{"formula": "Ba2MnZn2As2O2", "sg": "I4/mmm", "case": "neutral Zn vacancy, 36-atom cell", "xc": "DFT-LDA", "N(E) within ~0.4 eV of E_F [states/eV per atom]": 0.154, "spin polarization near E_F [%]": 40.29, "total spin moment per cell [Bohr magnetons]": 18.29, "largest local magnetic moment (spin contribution) [Bohr magnetons]": 3.999}
{"formula": "Nb4VMn5", "sg": "P4/mmm, tetragonal", "xc": "vdW-DF2", "N(E) within ~0.2 eV of E_F [states/eV per atom]": 0.364}
{"formula": "(1 0 0)-oriented Ag2InGaTe4 surface", "sg": "I-42m, tetragonal", "case": "15.7-Å-thick slab", "xc": "WC", "CBM depth below vacuum [eV]": 3.9}
{"formula": "(0 1 0)-oriented CaYO2Cl surface", "sg": "C2/m, monoclinic", "case": "7.9-Å-thick slab", "xc": "HSE06 hybrid DFT", "surface energy per unit area [J/m²]": 0.8}
{"formula": "Nb2NiAs", "sg": "P2_1/m, monoclinic", "xc": "r2SCAN meta-GGA", "formation energy [eV atom⁻¹]": -0.5}
{"formula": "Na2SrSnCl6", "sg": "R3, rhombohedral", "case": "neutral Sr-on-Na antisite defect (site 1 of 2), calculated in a cell of 30 atoms", "xc": "r2SCAN meta-GGA", "total spin moment per cell [Bohr magnetons]": 1, "largest local magnetic moment (spin contribution) [Bohr magnetons]": 0.393}
{"formula": "ScSbSe2Te", "sg": "P1", "case": "Br substituting for Te (next to 2 Sb and 1 Sc), 1 in 6", "xc": "HSE06+D3(BJ)", "ΔE_sub [eV]": 0.3}
{"formula": "Cs3RbK2Sb2", "sg": "P3m1, trigonal", "case": "Ca dopant on a K site (site 1 of 2), 1 out of 8", "xc": "DD-r2SCANH", "theoretical maximum gap around the Fermi energy [eV]": 0.346, "largest local magnetic moment (spin contribution) [Bohr magnetons]": 0.067}
{"formula": "Sr2GeSe4", "sg": "Ama2", "case": "I substituting for Se (3-fold site), 1 in 16", "xc": "r2SCAN meta-GGA", "total spin moment per cell [Bohr magnetons]": 1, "largest local magnetic moment (spin contribution) [Bohr magnetons]": 0.227}
{"formula": "(1 0 0)-oriented LaPdNiGe2 surface", "sg": "P4/nmm, tetragonal", "case": "6.3-Å-thick slab", "xc": "optB86b-vdW", "remark": "doubtful: it includes the strain energy of another functional's geometry", "surface energy per unit area [J/m²]": 1.4}
{"formula": "PbSnS2", "case": "(10-10) film, around 8 Å thick, {211} surface in the parent cubic setting, substitutional Hg on the outermost Pb sites", "xc": "HSE06 hybrid DFT", "theoretical E_g (direct) [eV]": 0.722}
{"formula": "(0 1 0)-oriented Ag2CdGeSeTe3 surface", "sg": "Cm, monoclinic", "case": "8.8-Å-thick slab", "xc": "GGA-PBEsol", "CBM depth below vacuum [eV]": 4.4}
{"formula": "V2WTa2C5", "sg": "R3m, rhombohedral", "case": "neutral missing vanadium atom (site 2 of 2), calculated in a cell of 40 atoms", "xc": "r2SCAN meta-GGA", "remark": "doubtful: the cells may differ in a second way, such as a distortion that only some of them made, so their differences needn't come from the stated change", "N(E) within ~0.4 eV of E_F [states/eV per atom]": 0.379}
{"formula": "AgZn2GaS4", "sg": "I-42m", "case": "(100) surface, 8.2 Å film", "xc": "HSE06 hybrid DFT", "theoretical electronic band gap [eV]": 2.4}
{"formula": "zircon-type ZrSiO4", "xc": "DD-r2SCANH", "theoretical maximum gap around the Fermi energy [eV]": 7.754, "theoretical gap between the highest occupied and lowest unoccupied levels [eV]": 7.754, "observed": "band gap = 6.5 eV (body-centred tetragonal, approximate)"}
{"formula": "Hf8Ti4Os3Ru", "sg": "I4/mmm, tetragonal", "xc": "SevenNet-l3i5 (machine-learned potential)", "formation energy [eV atom⁻¹]": -0.4}